First-principles data

Calculations on a pair of neutral Rh and Ir atoms in vacuum (pair energy minus the sum of the isolated-atom energies, lowest state found) with scalar-relativistic MP2 (remark: not checked against measurements; lacks spin-orbit coupling, which matters here; far from CCSD(T), as second order isn't enough) yield an interaction energy (1.5 Å apart) of 15.99 eV, an interaction energy (1.6 Å apart) of 7.360 eV, an interaction energy (1.8 Å apart) of -0.876 eV and an interaction energy (2 Å apart) of -3.728 eV. With scalar-relativistic MP2, we obtain for a pair of neutral H and Zn atoms in vacuum (pair energy minus the sum of the isolated-atom energies, lowest state found) (remark: not checked against measurements) an interaction energy (0.6 Å apart) of 36.53 eV, an interaction energy (0.7 Å apart) of 21.66 eV, an interaction energy (0.8 Å apart) of 12.82 eV, an interaction energy (0.9 Å apart) of 7.333 eV, an interaction energy (1 Å apart) of 3.899 eV and an interaction energy (1.1 Å apart) of 1.768 eV. With scalar-relativistic ωB97M-V, we obtain for a pair of neutral V and Re atoms in vacuum (pair energy minus the sum of the isolated-atom energies, lowest state found) (remark: not checked against measurements; lacks spin-orbit coupling, which matters here) an interaction energy (1 Å apart) of 123.3 eV, an interaction energy (1.1 Å apart) of 71.10 eV, an interaction energy (1.2 Å apart) of 39.80 eV, an interaction energy (1.3 Å apart) of 21.06 eV, an interaction energy (1.4 Å apart) of 10.14 eV and an interaction energy (1.5 Å apart) of 4.085 eV. With scalar-relativistic Hartree-Fock, we obtain for a pair of neutral Ca and Se atoms in vacuum (pair energy minus the sum of the isolated-atom energies, lowest state found) (remark: not checked against measurements) an interaction energy (0.6 Å apart) of 698.1 eV, an interaction energy (0.7 Å apart) of 430.3 eV, an interaction energy (0.8 Å apart) of 281.2 eV, an interaction energy (0.9 Å apart) of 187.9 eV, an interaction energy (1 Å apart) of 125.7 eV and an interaction energy (1.1 Å apart) of 83.80 eV. With scalar-relativistic LDA, we obtain for a pair of neutral Si and Tl atoms in vacuum (pair energy minus the sum of the isolated-atom energies, lowest state found) (remark: not checked against measurements; lacks spin-orbit coupling, which matters here) an interaction energy (1.6 Å apart) of 8.511 eV, an interaction energy (1.8 Å apart) of 2.146 eV, an interaction energy (2 Å apart) of -0.622 eV, an interaction energy (2.2 Å apart) of -2.009 eV and an interaction energy (2.4 Å apart) of -2.626 eV. With scalar-relativistic ωB97M-V, we obtain for a pair of neutral Al and Ru atoms in vacuum (pair energy minus the sum of the isolated-atom energies, lowest state found) (remark: not checked against measurements) an interaction energy (0.2 Å apart) of 10433.1 eV, an interaction energy (0.25 Å apart) of 6393.9 eV, an interaction energy (0.3 Å apart) of 4181.5 eV, an interaction energy (0.35 Å apart) of 2896.2 eV, an interaction energy (0.4 Å apart) of 2083.5 eV and an interaction energy (0.45 Å apart) of 1502.0 eV. With scalar-relativistic MP2, we obtain for an isolated pair of neutral Zr and Cs atoms (lowest electronic state found, relative to the separate atoms) (remark: not checked against measurements) an interaction energy (0.35 Å apart) of 8460.2 eV, an interaction energy (0.4 Å apart) of 5811.4 eV, an interaction energy (0.45 Å apart) of 4179.2 eV, an interaction energy (0.5 Å apart) of 3111.8 eV, an interaction energy (0.6 Å apart) of 1798.1 eV and an interaction energy (0.7 Å apart) of 1052.5 eV. Calculations on a pair of neutral He and Ag atoms in vacuum (pair energy minus the sum of the isolated-atom energies, lowest state found) with scalar-relativistic Hartree-Fock (remark: not checked against measurements) yield an interaction energy (0.3 Å apart) of 830.6 eV, an interaction energy (0.35 Å apart) of 574.0 eV, an interaction energy (0.4 Å apart) of 403.2 eV, an interaction energy (0.45 Å apart) of 288.6 eV, an interaction energy (0.5 Å apart) of 210.7 eV and an interaction energy (0.6 Å apart) of 119.0 eV. Calculations on a pair of neutral Be and Cl atoms in vacuum (pair energy minus the sum of the isolated-atom energies, lowest state found) with scalar-relativistic r2SCAN (remark: not checked against measurements) yield an interaction energy (0.7 Å apart) of 84.01 eV, an interaction energy (0.8 Å apart) of 56.10 eV, an interaction energy (0.9 Å apart) of 36.31 eV, an interaction energy (1 Å apart) of 21.97 eV, an interaction energy (1.1 Å apart) of 12.02 eV and an interaction energy (1.2 Å apart) of 5.398 eV. Calculations on a pair of neutral Fe and Nb atoms in vacuum (pair energy minus the sum of the isolated-atom energies, lowest state found) with scalar-relativistic LDA (remark: not checked against measurements) yield an interaction energy (1.2 Å apart) of 25.85 eV, an interaction energy (1.3 Å apart) of 11.40 eV, an interaction energy (1.4 Å apart) of 2.940 eV, an interaction energy (1.5 Å apart) of -1.754 eV, an interaction energy (1.6 Å apart) of -4.203 eV and an interaction energy (1.8 Å apart) of -5.567 eV. Calculations on an isolated pair of neutral Ca and Ir atoms (lowest electronic state found, relative to the separate atoms) with scalar-relativistic MP2 (remark: not checked against measurements; lacks spin-orbit coupling, which matters here) yield an interaction energy (1 Å apart) of 138.6 eV, an interaction energy (1.1 Å apart) of 84.88 eV, an interaction energy (1.2 Å apart) of 51.55 eV, an interaction energy (1.3 Å apart) of 30.42 eV, an interaction energy (1.4 Å apart) of 17.04 eV and an interaction energy (1.8 Å apart) of -0.765 eV. Calculations on an isolated pair of neutral Cl and Ni atoms (lowest electronic state found, relative to the separate atoms) with scalar-relativistic PBE0 (remark: not checked against measurements) yield an interaction energy (1.8 Å apart) of -3.091 eV. Calculations on a pair of neutral Ga and Lu atoms in vacuum (pair energy minus the sum of the isolated-atom energies, lowest state found) with scalar-relativistic LDA (remark: not checked against measurements) yield an interaction energy (0.35 Å apart) of 7749.1 eV, an interaction energy (0.4 Å apart) of 5210.0 eV, an interaction energy (0.45 Å apart) of 3634.5 eV, an interaction energy (0.5 Å apart) of 2605.5 eV, an interaction energy (0.6 Å apart) of 1395.9 eV and an interaction energy (0.7 Å apart) of 760.1 eV. Calculations on a pair of neutral Zr and Pd atoms in vacuum (pair energy minus the sum of the isolated-atom energies, lowest state found) with scalar-relativistic r2SCAN (remark: not checked against measurements; r2SCAN's free Zr atom has a configuration that isn't the lowest in CCSD(T)) yield an interaction energy (1 Å apart) of 189.5 eV, an interaction energy (1.1 Å apart) of 115.6 eV, an interaction energy (1.2 Å apart) of 71.10 eV, an interaction energy (1.3 Å apart) of 43.23 eV, an interaction energy (1.4 Å apart) of 25.49 eV and an interaction energy (1.5 Å apart) of 14.27 eV. Calculations on a pair of neutral C and Ba atoms in vacuum (pair energy minus the sum of the isolated-atom energies, lowest state found) with scalar-relativistic PBE0 (remark: not checked against measurements) yield an interaction energy (1.6 Å apart) of 0.868 eV, an interaction energy (1.8 Å apart) of -1.388 eV and an interaction energy (2 Å apart) of -2.338 eV. With scalar-relativistic PBE0, we obtain for a pair of neutral Cl and Ti atoms in vacuum (pair energy minus the sum of the isolated-atom energies, lowest state found) (remark: not checked against measurements) an interaction energy (0.5 Å apart) of 820.8 eV, an interaction energy (0.6 Å apart) of 492.2 eV, an interaction energy (0.7 Å apart) of 310.5 eV, an interaction energy (0.8 Å apart) of 190.5 eV, an interaction energy (0.9 Å apart) of 115.9 eV and an interaction energy (1 Å apart) of 73.35 eV.